At the SCAN level, Sr3CaMg6Ga2 [R3m] (remark: doubtful: it includes the strain energy of another functional's geometry) shows an enthalpy of mixing ΔH_mix from the R-3m end members Ca2Mg3Ga and Sr2Mg3Ga of 2.754 meV per atom.
At the LDA level, B1 PbSe (+5.4% shear deformation between [001] and [110]) shows a computed electronic band gap of 0.00 eV. Experimentally, unstrained PbSe (cubic, Fm-3m) has a band gap of 0.28 eV (direct).